DFT results

ZnAt<sub>2</sub> [I-42d, #122] by revPBE0 => calculated maximum gap around the Fermi energy 3.678 eV, calculated energy gap between occupied and unoccupied states 3.678 eV
BaGeP<sub>2</sub> [I-42d, #122], (110) slab, 10.2 Å film by HISS => calculated min. direct gap 2.267 eV
Zr<sub>2</sub>Co<sub>2</sub>Al [P4/mbm, #127] by hybrid DFT (HSE06) => N(E) within ~0.2 eV of E<sub>F</sub> 0.561 states/eV per atom
RhSn<sub>2</sub> [I4/mcm, #140], Rh-site Si, 1 in 8 by WC (remark: doubtful: it includes the strain energy of another functional's geometry) => substitution energy 2.07 eV
ZrSe<sub>2</sub> [P6<sub>3</sub>/mmc, #194], neutral missing Se atom (site 2 of 2), 36-atom cell by rVV10 => N(E) within ~0.4 eV of E<sub>F</sub> 0.332 states/eV per atom
Hf<sub>2</sub>ZrS<sub>4</sub>Te<sub>2</sub> [P-3m1, #164], neutral missing Te atom, 36-atom cell, from the pure elements by HSE06+D3(BJ) (remark: doubtful: it includes the strain energy of another functional's geometry) => ΔE<sub>f</sub> 3.56 eV
Zr<sub>3</sub>WN<sub>6</sub> [Cmc2<sub>1</sub>, #36], neutral Ar interstitial, 40-atom cell by DFT-PBEsol => calculated maximum gap around the Fermi energy 1.169 eV, calculated energy gap between occupied and unoccupied states 1.169 eV
Ga<sub>6</sub>PAs<sub>4</sub>Sb [Cm, #8], neutral As antisite on the Ga site (site 6 of 6), 36-atom cell by DFT (r2SCAN) => average outward relaxation of the first-neighbor shell around the defect 0.137 Å, greatest distance moved by any host atom 0.185 Å
rocksalt HfC, Hf-site Pd, 1 in 16 by optPBE-vdW => N(E) within ~0.4 eV of E<sub>F</sub> 0.166 states/eV per atom
Pd<sub>4</sub>Cu<sub>3</sub>In<sub>2</sub> [C2/m, #12], (001) slab, 15.9 Å film by OFR2 => N(E) within ~0.2 eV of E<sub>F</sub> 0.338 states/eV per atom
Mg<sub>2</sub>Y<sub>3</sub>Au<sub>2</sub>AgIn [Amm2, #38] by DFT-PBEsol => calculated bandgap energy 0.00 eV
CuCo<sub>2</sub>As<sub>2</sub>O<sub>8</sub> [P-1, #2] by DFT (r2SCAN) => magnetic moment 0.54 μ_B/atom